Calculated properties

r2SCAN+rVV10 gives H2 adsorbed on a full inhibitor layer of trimethoxy(propyl)silane (bound by Si(nPr)(OMe)3 + H* → SiC5H13O2* + CH4O; 1.8 per nm²) on TiN(111), with a full layer of O in the places of the next N, and H on one O in three (1.62 nm² cell) an adsorption-induced change in cell dipole moment, positive with the positive end outward of -0.03 e Å, an adsorption-induced work function change of 0.02 eV, a ΔE_ZPE of adsorption of 0.06 eV and a harmonic adsorption entropy at 250 °C and 1 bar of -76 J/(mol K).
r2SCAN+rVV10 predicts that H2O adsorbed on a full inhibitor layer of octylphosphonic acid (bound by OctPO3H2 + OH* → PC8H17O3* + H* + H2O; 5.0 per nm²) on amorphous HfO2 with 6.7 OH per nm² (1.19 nm² cell) (remark: one patch of a glass that a learned potential made) has an adsorption-induced change in cell dipole moment, positive with the positive end outward of -0.12 e Å, a ΔE_ZPE of adsorption of 0.12 eV and a harmonic adsorption entropy at 250 °C and 1 bar of -148 J/(mol K).